According to mBEEF, Ni6Au3Zn2Cu intermetallic (C2/m) (remark: doubtful: it includes the strain energy of another functional's geometry) has a formation energy per atom of -0.08 eV/atom.
At the Stillinger-Weber (force field) level, ordered Cd0.2Hg0.4Zn0.4Te (Imm2) shows a bulk modulus B of 47 GPa.
At the HSE03 level, NbCo2Pt intermetallic (Fm-3m) shows a net spin moment of 0.95 μB/atom.
At the GGA-PBEsol level, WAg2 intermetallic (Immm) shows a lowest zone-center optical phonon frequency (negative if imaginary) of 86.96 cm^-1.
At the SevenNet-l3i5 (machine-learned potential) level, BiGaO2S (P4mm) (remark: without LO-TO splitting) shows a highest phonon wavenumber at q = 0 (without LO–TO splitting) of 473 cm^-1.
According to r²SCAN+rVV10, Nb2RuCu intermetallic (P4/mmm) has a cell volume per atom of 15.0 Å³/atom.
According to GW (G0W0@r²SCAN), ordered Mg0.25Hg0.75Te0.25Se0.75 (Cm) has a calculated bandgap energy of 0.63 eV.
At the r²SCAN level, Ga4C3 (R-3m) shows a calculated minimum direct energy gap of 1.476 eV.